First-principles data

r2SCAN predicts that the (100) face of Ca$_{2}$MgRh$_{2}$ (space group P4/mbm) (6.9 Å thick film) has a surface formation energy of 1.13 J m-2.
PBEsol gives a Si substitutional on Ga in AuGa$_{2}$Se$_{4}$ (space group P-42m) (1 out of 8) a near-Fermi-level density of states (DOS, window half-width ≈ 0.4 eV) of 0.407 states/eV per atom.